First-principles data

## MnS2 (manganese disulphide), substitutional Fe impurity at the Mn site in a sheet, 25% Fe substitution
DFT (LDA) results
electron work function: 5.81 eV

## HfS2Se2Ta, ultrathin sheet
vdW-DF3-opt1 results
remark: doubtful
electron work function: 5.10 eV

## NaPdO6I (space group P312), (11-20) surface, 7.7 Å film
WC results
electron work function: 6.24 eV

## CrV3 (space group P4/mmm), (110) face, 6.2-Å-thick slab
DFT (r2SCAN) results
electron work function: 4.90 eV

## Mn3Fe4 (space group C2/m), (110) surface, 3.8 Å film
DFT (r2SCAN) results
remark: doubtful
electron work function: 4.52 eV

## Co5IrNi (space group I4mm), (100) face, 6.3-Å-thick slab
DFT (r2SCAN) results
electron work function: 4.46 eV

## AuIn4Ni2, slab model of the (10-11) surface, slab thickness of about 7 Å, indexed in the ordered cell, In atoms nearest the surface replaced with Sn
SOGGA results
electron work function: 4.18 eV

## MgScAu2 (space group P63/mmc), (10-10) surface, 11.8 Å film
HSEsol results
electron work function: 3.96 eV

## Hf3Au5 (space group P4/mmm), (110) surface, 12.4 Å film
TM results
electron work function: 4.49 eV

## AlInMg (space group P4/nmm), (100) face, 6.2-Å-thick slab
DFT (LDA) results
electron work function: 4.15 eV

## AsCoNi (space group F-43m), (110) face, 5.7-Å-thick slab
DFT (r2SCAN) results
electron work function: 4.60 eV

## InRh2Y2 (space group Immm), (010) face, 8.7-Å-thick slab
DFT (PBEsol) results
electron work function: 3.81 eV

## TaMo2Si6 (space group C2/m), (100) surface, 17.8 Å film
vdW-DF3-opt1 results
electron work function: 4.99 eV

## Al2InP2Sb (space group I-4m2), (100) face, 6.2-Å-thick slab
DFT (LDA) results
remark: doubtful
electron work function: 4.98 eV

## CaLa2Pt2 (space group P4/mbm), (100) surface, 11.9 Å film
r2SCAN+SOC results
electron work function: 2.76 eV

## Hf2AlSi2 (space group Immm), (100) surface, 5.7 Å film
HISS results
electron work function: 4.43 eV